When an O atom (neighbours Ga at 1.91 Å (which has 4 O), Ga at 1.96 Å (4 O), Ga at 1.99 Å (4 O); 2.26 Å from the defect) at an O vacancy holding one H (charge 0; as H on metal; the missing O was bonded to 3 Ga; nearest metals Ga at 1.8 Å, Ga at 2.0 Å, Ga at 2.6 Å, Ga at 2.7 Å and Ga at 3.0 Å) in amorphous Ga2O3 is calculated with HSE06 on r2SCAN geometries (remark: not checked against measurements; a learned potential made the glass; it may ionize in a larger cell; this form is never the stable one in HSE06), the contact hyperfine parameter for O-17 is -217 MHz, the ¹⁷O hyperfine coupling Axx (smallest-magnitude principal value) is -204 MHz, the intermediate-magnitude principal value of the ¹⁷O hyperfine tensor is -205 MHz and the largest-magnitude principal value of the ¹⁷O hyperfine tensor is -243 MHz. When an adlayer of atomic Al on Mo(321) (1.11 nm² cell) is calculated with r2SCAN+rVV10//rev-vdW-DF2 (remark: not checked against measurements), the ΔEf per adsorbate at 0.9 nm^-2 vs. Al(s), mean is -1.30 eV, the ΔEf per adsorbate at 5.4 nm^-2 vs. Al(s), mean is -1.58 eV, the ΔEf per adsorbate at 10.8 nm^-2 vs. Al(s), mean is -1.25 eV and the ΔEf per adsorbate at 16.2 nm^-2 vs. Al(s), mean is -0.86 eV. When a C atom (in C8H18N2W; bonded to N and 3 C; one of 2 alike) of the adsorbed product of the step O-H* + O-W(NtBu)2(NMe2)* → (O)2W(NtBu)2* + HNMe2 (earlier: W(NtBu)2(NMe2)2 binds at O-H and loses NMe2 as HNMe2) on amorphous SiO2 with 4.1 OH per nm² (coverage 0.69 per nm²) is calculated with r2SCAN+rVV10 (remark: one small patch, and a learned potential made the glass; the surface is metastable, as it has a lower form; the product may have lower forms), the bond length d(C-N) is 1.45 Å, the bond distance R(C–C) is 1.53 Å and the height along the surface normal, measured from the adsorbate-free slab's topmost heavy atom is -0.1 Å. We ran r2SCAN-D4//PBE0-D3(BJ) on the gas-phase reaction TaF(OH)4 → Ta(OH)4 + F and found that its bond-breaking enthalpy at 298 K is 604.4 kJ mol⁻¹. When the P + Sc system (two neutral atoms in free space) (lowest-energy spin-unrestricted solution found) is calculated with scalar-relativistic r2SCAN, the ⟨S²⟩(R = 1 Å) is 2.00, the ⟨S²⟩(R = 1.1 Å) is 2.00, the ⟨S²⟩(R = 1.2 Å) is 2.00, the ⟨S²⟩(R = 1.3 Å) is 2.00, the ⟨S²⟩(R = 1.4 Å) is 2.00 and the ⟨S²⟩(R = 1.5 Å) is 2.01. We ran LDA on tetragonal (P42/nmc) Hf0.5Zr0.5O2 with Al on 6.25% of the cation sites, compensating vacancies on 1.56% of the O sites and uncompensated vacancies on 3.12% of the O sites (stress-free, one quasi-random Hf15Zr15Al2O61 cell) (remark: not checked against measurements; the cell is held, and may deform if free) and found that its ε∞ (mean) is 5.79. We ran LAK on r2SCAN geometries on an O atom (bonded to 4 In; 3.97 Å from the defect) at interstitial H (charge -1; as a hydroxyl; nearest metals In at 2.7 Å, In at 2.8 Å, In at 2.9 Å, In at 3.0 Å and In at 3.1 Å) in In₂O₃ with an amorphous structure (remark: such values missed their lab check; a learned potential made the glass; it may ionize in a larger cell; metals trap two of the electrons, and in HSE06 such forms are almost never as stable as charge +1) and found that its C_Q (e²qQ/h) of ¹⁷O is 2.90 MHz. We ran r²SCAN on 4H-SiC (P63mc) with Al on 0.781% of the Si sites (3.8×10²⁰ cm⁻³) (periodic array of neutral dopants, site beside 4 C (hexagonal), at the undoped r2SCAN lattice, site symmetry 3m, no spin-orbit coupling) (remark: not checked against measurements; another form is close in energy, and other methods may prefer it) and found that its free holes per dopant is 1. When the intermediate in the aqueous cleavage of the Ge-O bond of Ge(OH)3-OSiH3 (a cluster model of SiGe's oxide) by water (helped by NH3) (3 further explicit waters, etchant at 1 mol/L, associative path; at this point: adduct) is calculated with ωB97M-V/SMD//B3LYP-D4, the Wiberg bond index of the Ge–O bond to the leaving group is 0.53, the IAO partial charge of the central Ge is 1.71 e and the leaving-oxygen IAO charge is -0.99 e. We ran ωB97M-V/C-PCM//B3LYP-D4 on the breaking of the Si-N bond of the SiN_x model cluster Si(NHSiH₃)(OH)₂-NHSiH₃ by the HF/H₃O⁺ pair in water (3 more waters included explicitly, 1 mol dm⁻³ etchant with its components already associated, proceeds associatively, not by the lowest path found) (remark: this method missed its lab check; rough, as a constrained structure stands in for a saddle; ωB97M-V's Si-N barriers are far below those from measured etch rates) and found that its effective activation Gibbs energy at 25 °C (maximum rise above the lowest preceding minimum, reactants included) is 38.5 kJ mol⁻¹. We ran PBEsol on P42/nmc tetragonal Hf₀.₅Zr₀.₅O₂, Y on 6.25% of cation sites, compensating O vacancies on 1.56% of O sites (epitaxially strained to the (111) plane of the polar phase at +2% biaxial strain, in its own lowest-energy orientation, single Hf₁₅Zr₁₅Y₂O₆₃ SQS) (remark: not checked against measurements; the tetragonal cell is distorted, and is tetragonal only on average) and found that its shortest edge length of the pseudo-cubic unit cell is 5.099 Å, its intermediate pseudo-cubic cell parameter is 5.120 Å and its pseudocubic long-axis length is 5.214 Å. We ran r²SCAN on an O atom (bonded to 2 In, 1 Ga and 1 Zn; 3.98 Å from the defect) at interstitial H (charge +1; as a hydroxyl; nearest metals Ga at 2.3 Å, In at 2.8 Å, In at 2.9 Å, In at 3.2 Å and In at 3.3 Å) in low-density amorphous structure of InGaZnO₄ at 5.53 grams per cubic centimetre (remark: not checked against measurements; a learned potential made the glass; without the cell's charged background, about 0.2 eV higher per unit of positive charge; with the core hole its sign may differ) and found that its initial-state ΔBE(O 1s) vs. the O mean in the defect-free film is 0.43 eV and its initial-state contribution to the O 1s binding energy shift, referenced to the same atom with no defect present is 0.10 eV. We ran r2SCAN with spin–orbit coupling on orthorhombic YRuB₂ in Pnma, #62 (r2SCAN-relaxed structure, b < a < c) and found that its ballistic-limit conductance per cross-sectional area, current crossing the (111) plane is 0.317 ×10¹⁵ S/m². We ran LDA on r2SCAN+rVV10 geometries on a free-standing (011) slab of polar orthorhombic (Pca21) HfO₂ with 8 cation layers (polar axis along c, 5 H₂O adsorbed on each surface per 37 Å² cell) (remark: not checked against measurements; includes the effect of the field from its faces' net charge) and found that its surface excess energy per unit area relative to the parent crystal and gaseous H₂O at 0 K, averaged over both sides is -1.319 J/m^2 and its E_form from bulk monoclinic P21/c and free molecular H₂O at 0 K is -333.6 meV per cation. We ran rev-vdW-DF2//r2SCAN+rVV10 on the etch step CCl4(g) → CCl2 (on 2 Ni) + 2 Cl (each on 1 Si), where the CCl2 is held only through its Cl, with no bond from its C to the surface (CCl4 breaking its C-Cl bond) on clean NiSi(010) (Pnma setting, b the shortest axis) (1.13 nm^2 surface supercell) (remark: not checked against measurements; the surface is metastable, as it has a lower form) and found that its binding energy of the reactant on the surface before reaction (negative if bound) is -0.62 eV. When Al(CH3CH(CH2)CH3)2Br adsorbed on Al-terminated Al3Ti(110) is calculated with detailed balance with unit sticking on rev-vdW-DF2 (remark: this method missed its lab check on binding energies; some starts fell apart, so it may be short-lived), the log10 of the thermal desorption rate constant k_des in s⁻¹ at 200 °C is 4.6, the log10 of the thermal desorption rate constant k_des in s⁻¹ at 300 °C is 7.0 and the log10 of the thermal desorption rate constant k_des in s⁻¹ at 400 °C is 8.7.